Simulation summary

1. orthorhombic diyttrium tritelluride in Fddd, Sc on the Y site (site 1 of 2), 1 of 16 replaced: hybrid DFT (HSE06) computed widest gap near the Fermi level 1.251 eV, computed gap between filled and empty levels 1.251 eV
2. CsRbMg2Bi2 in P4mm, In substituting for Mg, 1 in 8: hybrid DFT (HSE06) computed widest gap near the Fermi level 0.284 eV, computed gap between filled and empty levels 0.000 eV